DFT results

Li2PtSb in F-43m was studied in DFT (PBEsol), where its density of states within about 0.2 eV of the Fermi energy equals 0.316 states/eV per atom and its average vF equals 8.046 10⁵ m/s.

A substitutional Cd impurity at the Na site (CdNa) (site 1 of 2) in KNa4Cl5 in C2/m (site fraction 1/12) was studied in SCAN, where its cell spin magnetic moment equals 1 Bohr magnetons and its maximum atom-resolved spin moment equals 0.377 Bohr magnetons.

Within B3LYP, a substitutional N impurity at the O site (NO) (next to 1 Cd and 3 In) in CdZnIn4O8 in F-43m (doped with 6.25% nitrogen) is found to have a calculated largest gap near EF of 0.999 eV, a calculated HOMO-LUMO energy gap ΔEHL of 0.000 eV, a cell spin magnetic moment of 1 Bohr magnetons and a maximum atom-resolved spin moment of 0.508 Bohr magnetons.

the NbWMoC3 (010) surface in Amm2 (d_slab = 7.4 Å) was studied in DFT (PBE), where its work function φ equals 4.20 eV.